## MoPb2 (P6_222)
MACE-MPA-0 (machine-learned potential) results
formation energy per atom: 0.75 eV per atom

## NiCuSb2 (P-3m1)
AM05 results
density of electronic states g(E) within roughly 0.2 eV on either side of the Fermi level: 0.385 states/eV per atom
Fermi-surface average of v_F: 7.252 10⁵ m/s